Simulation summary

rev-vdW-DF2 predicts that a free-standing 2D crystal of germanium carbide (GeC) [P-6m2] (2 monolayers) has a mean distance to the nearest neighbour of 1.866 Å, a height between the outermost atoms of 3.542 Å and a mean spacing of the layers of 3.536 Å. PBEsol predicts that the Zn$_{3}$SeTe$_{2}$(100) surface [Imm2] (4.2 Å thick film) has a mean distance to the nearest neighbour of 2.442 Å, a distance between the film's outermost nuclei of 2.725 Å and a shortest distance between two atoms of 2.369 Å. PBEsol predicts that the MoVGe$_{4}$(100) surface [P2$_{1}$/m] (12.6 Å thick film) has a mean distance to the nearest neighbour of 2.549 Å, a distance between the film's outermost nuclei of 11.58 Å and a shortest distance between two atoms of 2.489 Å. PBE gives the (010) surface of YNbSi4 [Amm2] (7.3 Å film) a mean distance to the nearest neighbour of 2.551 Å, a distance between the film's outermost nuclei of 6.243 Å and a shortest distance between two atoms of 2.400 Å. PBE gives the B20 nickel monosilicide(001) surface (11.3 Å thick film) a mean distance to the nearest neighbour of 2.333 Å, a distance between the film's outermost nuclei of 9.978 Å and a shortest distance between two atoms of 2.272 Å. PBE gives the (001) surface of MgCuAs [P4/nmm] (6.3 Å film) a mean distance to the nearest neighbour of 2.684 Å, a distance between the film's outermost nuclei of 3.750 Å and a shortest distance between two atoms of 2.654 Å. PBEsol gives the CaCO(100) surface [I4mm] (3.6 Å thick film) a mean distance to the nearest neighbour of 1.642 Å, a distance between the film's outermost nuclei of 2.087 Å and a shortest distance between two atoms of 1.267 Å. r2SCAN gives the (101) surface of PtS [P42/mmc] (9.0 Å film) a mean distance to the nearest neighbour of 2.272 Å, a distance between the film's outermost nuclei of 7.468 Å and a shortest distance between two atoms of 2.223 Å. PBEsol predicts that a (110) film of ZrC (about 8 Å thick, with Nb for the outermost Zr) has a mean distance to the nearest neighbour of 2.215 Å, a height between the outermost atoms of 6.452 Å and a distance from a replaced site to the nearest atom of the rest of the film of 2.103 Å. PBEsol gives CdHfO3 [R3c] (remark: doubtful) a mean distance to the nearest neighbour of 2.082 Å and a lattice constant c of 14.33 Å. PBE predicts that the Mg$_{2}$Li(10-10) surface [R32] (6.3 Å thick film) has a mean distance to the nearest neighbour of 3.036 Å, a distance between the film's outermost nuclei of 4.894 Å and a shortest distance between two atoms of 3.002 Å. PBE gives the Hf$_{3}$CN$_{2}$(10-10) surface [P-3m1] (5.6 Å thick film) a mean distance to the nearest neighbour of 2.078 Å, a distance between the film's outermost nuclei of 4.219 Å and a shortest distance between two atoms of 2.029 Å. PBE gives the zinc-blende ZnSe(110) surface [F-43m] (4.1 Å thick film) a mean distance to the nearest neighbour of 2.396 Å, a distance between the film's outermost nuclei of 2.398 Å and a shortest distance between two atoms of 2.396 Å. PBE predicts that the L12 Rh$_{3}$Hf(111) surface (6.8 Å thick film) has a mean distance to the nearest neighbour of 2.725 Å, a distance between the film's outermost nuclei of 4.432 Å and a shortest distance between two atoms of 2.709 Å. PBE predicts that a (10-11)-oriented film of indium (In) (~12 Å thick, outermost In replaced by Sb) has a mean distance to the nearest neighbour of 3.242 Å, a height between the outermost atoms of 8.432 Å and a distance from a replaced site to the nearest atom of the rest of the film of 3.242 Å. PBE gives the orthorhombic manganese phosphide(001) surface (8.8 Å thick film) a mean distance to the nearest neighbour of 2.281 Å, a distance between the film's outermost nuclei of 8.030 Å and a shortest distance between two atoms of 2.245 Å.